1. gas-phase ion-pair dissociation e⁻ + CFCl2 → CCl2⁺ + F⁻ + e⁻: CCSD(T)//ωB97X-D3(BJ) (remark: not checked against measurements) 0 K thermochemical threshold energy 9.97 eV